DFT results

The (110) surface plane of Ba4PtAg2 (space group C2/m, no. 12) (thickness t = 4.5 Å) was studied in r2SCAN+D3(BJ)-ATM, where its near-Fermi-level density of states (DOS, window half-width ≈ 0.2 eV) equals 0.859 states/eV per atom.

Within vdW-DF-cx, the (10-10) surface plane of Ca2Mg3Ir (space group P63/mmc, no. 194) (thickness t = 10.2 Å) is found to have a near-Fermi-level density of states (DOS, window half-width ≈ 0.2 eV) of 0.622 states/eV per atom.

Within r2SCAN+rVV10, a sheet of TaCoTe5 (space group Cmcm) (1 layer) is found to have a near-Fermi-level density of states (DOS, window half-width ≈ 0.2 eV) of 0.482 states/eV per atom.

The (110) surface of CoPtNi2Al2 (space group P4mm) (4.0 Å film) was studied in PBEsol+SOC, where its near-Fermi-level density of states (DOS, window half-width ≈ 0.2 eV) equals 0.871 states/eV per atom, its maximum local spin moment equals 1.180 μ_B and its maximum absolute local orbital moment equals 0.052 μ_B.

Within r2SCAN, the (11-20) surface plane of Sr2LaRh (space group R3m, no. 160) (thickness t = 4.1 Å) (remark: doubtful: the cells may differ in a second way, such as a distortion that only some of them made, so their differences needn't come from the stated change) is found to have a near-Fermi-level density of states (DOS, window half-width ≈ 0.2 eV) of 1.230 states/eV per atom.

Within PBEsol, MgY2 (space group Cmcm, no. 63) is found to have a near-Fermi-level density of states (DOS, window half-width ≈ 0.2 eV) of 1.130 states/eV per atom.

The (100) surface plane of Ca6GaAl (space group I4/mmm, no. 139) (thickness t = 10.5 Å) was studied in vdW-DF-cx, where its near-Fermi-level density of states (DOS, window half-width ≈ 0.2 eV) equals 0.812 states/eV per atom.

Within r2SCAN, IrNiCu4 (space group P4/mmm, no. 123) is found to have a near-Fermi-level density of states (DOS, window half-width ≈ 0.2 eV) of 0.742 states/eV per atom.

Within HSE06, the (001) surface plane of SrPdSi (space group P213, no. 198) (thickness t = 9.7 Å) is found to have a near-Fermi-level density of states (DOS, window half-width ≈ 0.2 eV) of 0.484 states/eV per atom.

Within HSEsol, the (110) surface of Sc4TiN5 (space group I4/mmm) (8.8 Å film) is found to have a near-Fermi-level density of states (DOS, window half-width ≈ 0.2 eV) of 0.112 states/eV per atom.

The (100) surface of MgLaPdSi2 (space group I-4m2) (6.3 Å film) was studied in PBEsol, where its near-Fermi-level density of states (DOS, window half-width ≈ 0.2 eV) equals 0.702 states/eV per atom.

V2MoRu3 (space group P4/mmm, no. 123) was studied in HISS, where its near-Fermi-level density of states (DOS, window half-width ≈ 0.2 eV) equals 0.714 states/eV per atom.

The (101) surface plane of PtAuSn4 (space group P4/mmm, no. 123) (thickness t = 7.6 Å) was studied in AM05 (remark: doubtful), where its near-Fermi-level density of states (DOS, window half-width ≈ 0.2 eV) equals 0.384 states/eV per atom.

Within HSE06, the (11-20) surface plane of MgYAu4Zn2 (space group R-3m, no. 166) (thickness t = 6.7 Å) (remark: doubtful) is found to have a near-Fermi-level density of states (DOS, window half-width ≈ 0.2 eV) of 0.375 states/eV per atom.

Within EV93, PtNi8 (space group I4/mmm) is found to have a near-Fermi-level density of states (DOS, window half-width ≈ 0.2 eV) of 1.555 states/eV per atom, a degree of spin polarisation around E_F of -78.33 % and a maximum local spin moment of 0.702 μ_B.

Within r2SCAN, the (11-20) surface plane of La2AgIn3 (space group P3m1, no. 156) (thickness t = 9.8 Å) is found to have a near-Fermi-level density of states (DOS, window half-width ≈ 0.2 eV) of 0.723 states/eV per atom.

The (10-11) surface plane of HfV6Sn6 (space group P6/mmm, no. 191) (thickness t = 8.3 Å) was studied in r2SCAN, where its near-Fermi-level density of states (DOS, window half-width ≈ 0.2 eV) equals 0.628 states/eV per atom.

The (10-10) surface of Nb2ZnAl3 (space group P63/mmc) (8.9 Å film) was studied in PBEsol, where its near-Fermi-level density of states (DOS, window half-width ≈ 0.2 eV) equals 0.574 states/eV per atom.

Within HSE06, SmTlSe2 (space group R-3m, no. 166) (remark: doubtful: the run may have ended in a false, metastable or unconverged electronic or spin state) is found to have a near-Fermi-level density of states (DOS, window half-width ≈ 0.2 eV) of 0.809 states/eV per atom, a degree of spin polarisation around E_F of 77.24 % and a maximum local spin moment of 5.433 μ_B.

Sc2AsSb (space group P4/mmm) was studied in optB86b-vdW, where its near-Fermi-level density of states (DOS, window half-width ≈ 0.2 eV) equals 0.143 states/eV per atom.

A (110) film of V3W6Cr2 (about 8 Å thick (on the ordered crystal's own axes)) was studied in HISS, where its near-Fermi-level density of states (DOS, window half-width ≈ 0.2 eV) equals 0.533 states/eV per atom.

The (10-10) surface plane of YPd2Sn (space group P63/mmc, no. 194) (thickness t = 7.8 Å) was studied in mBEEF, where its near-Fermi-level density of states (DOS, window half-width ≈ 0.2 eV) equals 0.692 states/eV per atom.

Within MS-PBEl, the (11-20) surface of BaLaAl2Ge2 (space group P-3m1) (8.6 Å film) is found to have a near-Fermi-level density of states (DOS, window half-width ≈ 0.2 eV) of 0.441 states/eV per atom.

Within HSE06, a (001)-oriented film of Au3In (thickness of about 10 Å, with substitution of the outermost In by Sn) (remark: doubtful) is found to have a near-Fermi-level density of states (DOS, window half-width ≈ 0.2 eV) of 0.233 states/eV per atom.

Within PBEsol, BaMgAgGa (space group R3m, no. 160) is found to have a near-Fermi-level density of states (DOS, window half-width ≈ 0.2 eV) of 0.641 states/eV per atom, a mean magnitude of the group velocity on the Fermi surface of 3.507 10⁵ m/s, a Hill-averaged shear modulus G_H of 14.32 GPa, a Young's modulus (Voigt–Reuss–Hill average) of 37.96 GPa, a c11 of 77.84 GPa and a c12 of 29.73 GPa.

Within PBEsol, the (10-10) surface plane of PtAgBi2 (space group P-3m1, no. 164) (thickness t = 11.5 Å) is found to have a near-Fermi-level density of states (DOS, window half-width ≈ 0.2 eV) of 0.421 states/eV per atom.

A (100)-oriented film of Zr2Nb (thickness of about 8 Å, with substitution of the outermost Nb by Ta) was studied in v2-sregTM, where its near-Fermi-level density of states (DOS, window half-width ≈ 0.2 eV) equals 1.456 states/eV per atom.

The (110) surface plane of Au2Ag3Cu2 (space group Cmmm, no. 65) (thickness t = 12.0 Å) was studied in HSE06, where its near-Fermi-level density of states (DOS, window half-width ≈ 0.2 eV) equals 0.225 states/eV per atom.

Within WC, the (110) surface plane of YSc2Al (space group P4mm, no. 99) (thickness t = 11.7 Å) is found to have a near-Fermi-level density of states (DOS, window half-width ≈ 0.2 eV) of 1.431 states/eV per atom.

HfPd4Zn5 (space group P4/mmm, no. 123) was studied in PBEsol, where its near-Fermi-level density of states (DOS, window half-width ≈ 0.2 eV) equals 0.404 states/eV per atom.

The (010) surface plane of Ti5In (space group Cmmm, no. 65) (thickness t = 12.5 Å) was studied in HSE12s, where its near-Fermi-level density of states (DOS, window half-width ≈ 0.2 eV) equals 1.143 states/eV per atom.

Within PBEsol, a (10-10)-oriented film of Pd6InBi2 (ca. 13 Å thick, in the ordered crystal's own setting, outermost Pd sites occupied by Ag) is found to have a near-Fermi-level density of states (DOS, window half-width ≈ 0.2 eV) of 0.456 states/eV per atom.